Within HSE06, a gold interstitial defect in ordered Hf₀.₅Zr₀.₅O₂ (P2₁, monoclinic) (ordered phase of the alloy) (remark: a lower state may be missing; spin-orbit coupling matters here, and is left out; the carriers may be the host's own; less sure for a partly filled d or f shell; the host's gap may be too narrow; this method missed its lab check) is found to have a (3+/1+) defect level above the top of the valence band of 1.76 eV, a (3+/1+) defect level below the bottom of the conduction band of 3.98 eV, a (1+/1-) defect level above the top of the valence band of 3.44 eV and a (1+/1-) defect level below the bottom of the conduction band of 2.30 eV.

An O atom (bonded to 2 In, 1 Ga and 1 Zn; 3.83 Å from the defect) at an O vacancy (charge 0; the missing O was bonded to 3 In and 1 Zn; nearest metals In at 1.8 Å, Zn at 2.1 Å, In at 2.3 Å, In at 2.3 Å and Ga at 3.3 Å) in a-InGaZnO (In:Ga:Zn = 2:1:1) was studied in HSE06 on r2SCAN geometries (remark: such values missed their lab check; a learned potential made the glass), where its C_Q(¹⁷O) equals -2.93 MHz.

The band of the C-C stretch of CH bonded to two C and Ru (the lower in wavenumber of 2 such; 2 modes per cell) at the reacting site after the step RuCp2 → C10H9Ru* + H* (RuCp2 dissociates at a C-H bond of a ring) on Ir(111), with a quarter layer of O in fcc hollows (2×2) (1.0 nm² surface cell) was studied in rev-vdW-DF2 (remark: such values missed their lab check in r2SCAN+rVV10; the product may have lower forms), where its intensity-weighted harmonic frequency ΣI_iω_i/ΣI_i equals 1109 cm^-1.

Scandium replacing hafnium paired with tantalum replacing hafnium in ferroelectric orthorhombic HfO₂ (charge -1, spin 1/2, about C1 symmetry, nucleus: O with 1 Ta at 2.04 Å and 2 Hf at 2.11 to 2.14 Å, 2.04 Å from the atom with the most spin) was studied in PBEsol on HSE06 geometries (remark: the electron may be partly the host's own), where its Fermi contact hyperfine coupling a_iso of ¹⁷O equals 4.20 MHz, its anisotropic ¹⁷O hyperfine coupling constant b (A∥ = a + 2b) equals -3.72 MHz, its electric quadrupole interaction constant eQV_zz/h of O-17 equals 2.31 MHz and its local spin population from Voronoi analysis equals 0.044 electrons.

Within HSE06-D3//r2SCAN+rVV10, OH on Si-H-terminated α-cristobalite SiO₂(101) (4.9 Si-H per nm²) (adsorbed as the whole molecule, 0.61 per square nanometre) (remark: not checked against measurements; at best metastable, as a reacted form is lower in r2SCAN+rVV10) is found to have an adsorption energy, defined as E(adsorbate/surface) − E(surface) − E(free adsorbate) of -0.11 eV.

Chromium replacing lanthanum in hexagonal La₂O₃ (P3̄m1, trigonal) (overall spin moment 4 μB when the defect charge is -1, 5 μB when it is -2, metastable arrangement when it is -1) was studied in r2SCAN (remark: one charge is never the lowest (negative U); the spin is unsure; this method missed its lab check), where its (1-/2-) defect level above the top of the valence band equals 3.53 eV and its (1-/2-) defect level below the bottom of the conduction band equals 0.70 eV.

A Ga atom (bonded to 4 O; 2.54 Å from the defect) at interstitial H (charge -1; as H on metal; nearest metals Ga at 1.6 Å, Ga at 2.5 Å, Zn at 2.6 Å, Ga at 2.9 Å and Ga at 3.1 Å) in amorphous Ga-Zn-O with Ga:Zn = 2:1 was studied in r2SCAN (remark: such values missed their lab check; a learned potential made the glass; usually not the lowest form at this charge), where its ⁷¹Ga NMR quadrupolar coupling parameter C_Q equals -15.0 MHz and its EFG tensor asymmetry equals 0.81.

A free-standing (011̄1) slab, 1.17 nm thick, of Ta₂N (P3̄m1, trigonal) (slab of 15 atomic planes cleaved to leave Ta 0.18 Å above the underlying N plane on each face, conduction along [112̄3̄] at 300 K) was studied in PBEsol + non-self-consistent spin-orbit coupling on rescaled r2SCAN geometries (remark: not checked against measurements), where its ballistic Landauer conductance per unit width at μ − E_F = -0.2 eV equals 6.62 G₀/nm, its ballistic Landauer conductance per unit width at μ − E_F = -0.1 eV equals 6.91 G₀/nm, its ballistic Landauer conductance per unit width at μ − E_F = +0.1 eV equals 8.23 G₀/nm and its ballistic Landauer conductance per unit width at μ − E_F = +0.2 eV equals 9.20 G₀/nm.

interstitial nitrogen near the interface between amorphous HfO₂ and the underlying amorphous InGaZn₄O₇ (0.6 Å into the amorphous HfO2 from interface 2, bonded to 3 O at charge +5, bonded to 1 Hf + 1 In + 1 O + 1 Zn at charge -1) was studied in r2SCAN (remark: one site in one model; one charge is only metastable; includes a wider rearrangement of the stack; the defect moves or rebonds away from this site; not converged with the cell's size; its depth differs with its charge; the same calculation in HSE06 missed its lab check), where its +2/-1 trap level above the valence band edge of amorphous InGaZn₄O₇ equals 1.50 eV.

Silicon replacing gallium paired with a gallium vacancy defect in zinc blende GaAs (F4̄3m, cubic) (charge -2, Cs symmetry, local vibrational mode: the 2nd highest of 3) was studied in r2SCAN, where its kinetic energy distribution (KED) fraction for the Si atom in the defect equals 0.81, its fraction of the mode's kinetic energy on one As atom 2.40 Å from the defect Si atom equals 0.06, its fraction of the mode's kinetic energy on an As atom 2.42 Å from the defect's Si (larger fraction of 2 such atoms) equals 0.05, its fraction of the mode's kinetic energy on an As atom 2.42 Å from the defect's Si (smaller fraction of 2 such atoms) equals 0.05 and its angular deviation from ⟨100⟩ of the motion of the silicon atom in the defect equals 8 deg.

Beryllium replacing aluminum in alpha-Al₂O₃ (0 charge state, S = 1/2, symmetry close to C1) was studied in DD-PBE0 on HSE06 geometries, where its sum of Al atomic spin populations equals -0.02 electrons, its sum of Be atomic spin populations equals 0.00 electrons and its sum of O atomic spin populations equals 1.02 electrons.

Palladium replacing magnesium in B1 MgO (charge +1, spin 1/2, about D4h symmetry, nucleus: O with 5 Mg at 2.05 to 2.11 Å and 1 Pd at 2.21 Å, 2.21 Å from the atom with the most spin, mean of 2 alike) was studied in r2SCAN on HSE06 geometries (remark: in a test radical the isotropic part was over 25% off the all-electron value), where its Fermi contact hyperfine coupling a_iso of ¹⁷O equals -80.5 MHz and its anisotropic ¹⁷O hyperfine coupling constant b (A∥ = a + 2b) equals -25.9 MHz.

A Zn atom (bonded to 5 O; 3.94 Å from the defect) at an O vacancy holding two H (charge +2; as one H on metal and a hydroxyl; the missing O was bonded to 4 Zn; nearest metals Zn at 1.9 Å, Zn at 2.0 Å, Zn at 2.2 Å, Zn at 2.4 Å and Zn at 2.7 Å) in amorphous In-Zn-O with In:Zn = 1:5 was studied in LAK on r2SCAN geometries (remark: such values missed their lab check; a learned potential made the glass), where its electric quadrupole interaction constant C_Q(⁶⁷Zn) equals 10.6 MHz.

Within HSE06-D3(BJ)//r2SCAN+rVV10, the reaction Sc* + 3 F* + Htfac(g) → Sc vacancy + ScF2(tfac)(g) + HF(g) (tfac = trifluoroacetylacetonate) at a top Sc atom (originally bonded to 5 F) on 5-coordinated surface site of ScF₃ (100) (1.62 nm² supercell) (remark: r2SCAN+rVV10 missed its lab check on which materials etch; includes a rearrangement of the surface; the vacancy's form may be peculiar to r2SCAN+rVV10) is found to have an overall ΔE per removed atom of 4.98 eV.

Within ωB97X-D3(BJ), gaseous SiH2IN(C(CH3)(NCH(CH3)2))(CH(CH3)2) is found to have a μ of 7.72 D.

Within HSE06, interstitial H next to interstitial O in bixbyite In2O3 (Ia-3) (net spin 0 μB at charge +1 and 1 μB at charge 0, in a metastable form at charge +1) (remark: a lower electronic state was found; one charge is never the lowest (negative U); one vibration describes it poorly; from an extrapolated curve; such barriers missed their lab check, and real ones can be far lower) is found to have a ΔE_b for e⁻ capture (Marcus), initial charge state +1 of 0.44 eV.